DFT results

Within DFT-r2SCAN, Sb2 Si1 V4 (I4/mcm) is found to have a volume of 16.9 Å³ per atom.
Al3 Ir1 Zr2 (P6_3/mmc) was studied in DFT-r2SCAN, where its largest atomic moment equals 0.38 μB, its magnetisation equals 0.16 T, its size of the spin polarisation at Fermi level equals 31 % and its lead of parallel spins over the best other order equals 16 meV per magnetic atom.